{"compound": "orthorhombic In2Cu3Pd3", "space_group": "Pmmm, no. 47", "system": "Cd_Pd center (site 2 of 3), substituted fraction x = 1/12", "method": "HSE06", "substitution energy [eV]": 1.7}
{"compound": "trigonal Sn2Ag5Pd", "space_group": "P3m1, no. 156", "system": "(11-20) surface, 6.1-Å-thick slab", "method": "HSE06", "computed band gap Eg [eV]": 0.0}
{"compound": "MgTi5N6", "space_group": "C2/m", "system": "(010) surface, 13.4 Å film", "method": "PBEsol", "γ_surf [J/m2]": 3.3}
{"compound": "GeSb2Te4", "space_group": "R3m", "system": "In substituting for Sb (site 2 of 2), 1 in 8", "method": "rVV10", "computed highest occupied to lowest unoccupied eigenvalue gap [eV]": 0.117}
{"compound": "tetragonal PtNi3La2Si4", "space_group": "P-4m2, no. 115", "method": "LDA", "computed band gap Eg [eV]": 0.0}
{"compound": "orthorhombic Pt2W", "space_group": "Cmcm, no. 63", "system": "(001) surface, 11.3-Å-thick slab", "method": "r2SCAN", "vacuum work function [eV]": 5.4}
{"compound": "orthorhombic SnAgScS3", "space_group": "Cmcm, no. 63", "system": "(010) surface, 13.7-Å-thick slab", "method": "HSE06", "computed band gap Eg [eV]": 1.5}
{"compound": "rhombohedral PdBa2Se", "space_group": "R-3m, no. 166", "system": "V_Ba^{0} center, supercell of 28 atoms", "method": "HSE06", "remark": "doubtful", "net magnetic moment of the simulation cell (spin only) [μB]": 1.999}
{"compound": "monoclinic ordered W0.5Mo0.5STe", "space_group": "P2/m, no. 10", "system": "atomically thin sheet, 2-layer slab", "method": "SCAN+rVV10", "electron affinity [eV]": 4.9}
{"compound": "hexagonal Co6HfSi6", "space_group": "P6/mmm, no. 191", "system": "(10-11) surface, 3.7-Å-thick slab", "method": "r2SCAN", "mean distance to the closest neighbouring atom [Å]": 2.228, "separation of the film's two opposite outermost atomic planes [Å]": 4.382, "minimum interatomic distance [Å]": 2.145}
{"compound": "Cd4Pt4SiGe3", "space_group": "Pm", "method": "r2SCAN", "ρ [g cm⁻³]": 11.54, "mean distance to the closest neighbouring atom [Å]": 2.626, "lattice parameter a [Å]": 6.758, "b-axis length [Å]": 3.871, "cell length c [Å]": 8.119, "conventional unit cell angle β [deg]": 90.37}
{"compound": "ScAl2N3", "space_group": "I-4m2", "system": "Fe substituting for Al, 1 in 10", "method": "r2SCAN", "net magnetic moment of the simulation cell (spin only) [μB]": 5, "largest on-site spin moment [μB]": 3.676}
{"compound": "Y2SiSe", "space_group": "R-3m", "system": "(10-10) surface, 3.5 Å film", "method": "r2SCAN", "near-Fermi-level density of states (DOS, window half-width ≈ 0.2 eV) [states/eV per atom]": 0.535}
{"compound": "RhIr8", "system": "slab model of the (100) surface, film thickness ~8 Å, {110}-oriented with respect to the parent cubic axes", "method": "r2SCAN", "near-Fermi-level density of states (DOS, window half-width ≈ 0.2 eV) [states/eV per atom]": 1.143}
{"compound": "rhombohedral Al3AgNi", "space_group": "R3m, no. 160", "system": "(11-20) surface, 4.2-Å-thick slab", "method": "HSE12s", "remark": "doubtful: the cells may differ in a second way, such as a distortion that only some of them made, so their differences needn't come from the stated change", "near-Fermi-level density of states (DOS, window half-width ≈ 0.2 eV) [states/eV per atom]": 0.480}
{"compound": "tetragonal VTmO4", "space_group": "I4_1/amd, no. 141", "method": "HISS", "total magnetic moment per atom [μB/atom]": 0.3}
{"compound": "orthorhombic CrNiNa2F7", "space_group": "Imma, no. 74", "system": "V_F^{0} center (next to 1 Cr and 1 Ni), pure-element reservoirs, 44-atom supercell", "method": "PBEsol", "remark": "not the ground state", "E_f [eV]": 4.6}
{"compound": "SrSn2Te3", "space_group": "C2/m", "system": "Sb substituting for Te (site 1 of 2), 1 in 15", "method": "HSE06", "remark": "doubtful: the cells may differ in a second way, such as a distortion that only some of them made, so their differences needn't come from the stated change", "substitution energy [eV]": 1.6}
{"compound": "tetragonal AlPtCoTi", "space_group": "I-4m2, no. 119", "system": "Zr_Ti center, substituted fraction x = 1/8", "method": "PBEsol", "remark": "doubtful: the average over energy may be far from the value at the Fermi level itself, and can even change the other way", "near-Fermi-level density of states (DOS, window half-width ≈ 0.4 eV) [states/eV per atom]": 0.628}
{"compound": "monoclinic HgCu2GeSTe3", "space_group": "Cm, no. 8", "system": "(010) surface, 4.2-Å-thick slab", "method": "HSE06", "computed band gap Eg [eV]": 1.5}
{"compound": "tetragonal NiPtCoFe3", "space_group": "P4mm, no. 99", "method": "PET-OMat-S (machine-learned potential)", "mean atomic volume [Å3/atom]": 12}
{"compound": "tetragonal ZrRb2Cl4Br2", "space_group": "I4/m, no. 87", "method": "MS2", "remark": "doubtful: it includes the strain energy of another functional's geometry", "E_form [eV per atom]": -2.0}
{"compound": "tetragonal AlPd3", "space_group": "P4/mbm, no. 127", "system": "Zn_Pd center (site 1 of 3), substituted fraction x = 1/24", "method": "HSE06", "remark": "doubtful: it includes the strain energy of another functional's geometry", "substitution energy [eV]": -0.6}
{"compound": "Hf5Fe4Zn", "space_group": "P4/mmm", "method": "PET-OMat-S (machine-learned potential)", "mean atomic volume [Å3/atom]": 16}
{"compound": "cubic AuMg7", "space_group": "Fm-3m, no. 225", "system": "Au_Mg^{0} center (next to 2 Au and 10 Mg), supercell of 64 atoms", "method": "HSE06", "remark": "doubtful", "near-Fermi-level density of states (DOS, window half-width ≈ 0.4 eV) [states/eV per atom]": 0.433}
{"compound": "Ca2Ir3RhP4", "space_group": "C222", "system": "As substituting for P (site 1 of 3), 1 in 12", "method": "v2-sregTM", "near-Fermi-level density of states (DOS, window half-width ≈ 0.4 eV) [states/eV per atom]": 0.440}
{"compound": "tetragonal Nb2Ti", "space_group": "I4/mmm, no. 139", "system": "(101) surface, 12.4-Å-thick slab", "method": "optB88-vdW", "vacuum work function [eV]": 3.2}
{"compound": "rock-salt TiN", "space_group": "Fm-3m, no. 225", "system": "La_Ti center, substituted fraction x = 1/27", "method": "OFR2", "near-Fermi-level density of states (DOS, window half-width ≈ 0.4 eV) [states/eV per atom]": 0.407}
{"compound": "stannite CdCu2GeS4", "system": "(100) surface, 13.6-Å-thick slab", "method": "PET-OMat-S+D3(BJ) (machine-learned potential)", "γ_surf [J/m2]": 1.0}
{"compound": "tetragonal PtCo3", "space_group": "I4/mmm, no. 139", "system": "(100) surface, 7.2-Å-thick slab", "method": "PBEsol", "γ_surf [J/m2]": 2.7}
{"compound": "Ag7In", "space_group": "Fm-3m", "system": "Cd substituting for In, 1 in 4", "method": "r2SCAN", "remark": "doubtful", "substitution energy [eV]": 0.0}
{"compound": "orthorhombic ordered In0.5Ga0.5As", "space_group": "Amm2, no. 38", "system": "(110) surface, 8.7-Å-thick slab", "method": "SG4", "near-Fermi-level density of states (DOS, window half-width ≈ 0.2 eV) [states/eV per atom]": 0.294}